Formula & Symmetry & Method & Result \\
\hline
SmPt3B & P4mm & DFT (r2SCAN) & electron occupation of the 5d subshell per samarium atom 2.0; Sm 5d-band center vs. EF (occupied states) -3.79 eV; electron occupation of the 5d subshell per platinum atom 8.9; Pt 5d-band center vs. EF (occupied states) -3.86 eV; electron occupation of the 2p subshell per boron atom 2.5; B 2p-band center vs. EF (occupied states) -4.75 eV \\
SnTl₂As₂S₆ & P3̄ & r2SCAN+rVV10 & electron occupation of the 4s subshell per arsenic atom 1.7; VBM-referenced center of mass of the occupied As 4s partial DOS -10.61 eV; electron occupation of the 4p subshell per arsenic atom 2.8; electron occupation of the 3p subshell per sulfur atom 4.5; VBM-referenced center of mass of the occupied S 3p partial DOS -2.35 eV \\
Tl₃Se₂O₈ & R3̄m & r2SCAN+rVV10 & electron occupation of the 2p subshell per oxygen atom 4.8; O 2p-band center vs. EF (occupied states) -3.74 eV \\
Ra2GdPaO6 & Fm-3m & DFT (r2SCAN) & electron occupation of the 5d subshell per gadolinium atom 1.3; VBM-referenced center of mass of the occupied Gd 5d partial DOS -2.51 eV; electron occupation of the 4f subshell per gadolinium atom 7.1; VBM-referenced center of mass of the occupied Gd 4f partial DOS -1.98 eV; electron occupation of the 6d subshell per protactinium atom 1.8; VBM-referenced center of mass of the occupied Pa 6d partial DOS -2.91 eV \\